First-principles data

compound  space group  functional  result
BaCa3F8  Pm-3m  r²SCAN  energy above hull 57 meV/atom; cohesive energy 5.45 eV/atom; density 3.78 g/cm³
monoclinic Sc$_4$Ni$_3$Cu$_2$  C2/m  r²SCAN  field gradient Vzz (Cu) 2.52 ×10²¹ V/m²; field gradient's asymmetry (Cu) 0.23; quadrupole coupling size (Cu) 13.4 MHz; highest NQR line (Cu) 6.75 MHz